When Au2ZnSnS4 [I-42m] is calculated with r²SCAN, the formation energy is -0.32 eV/atom.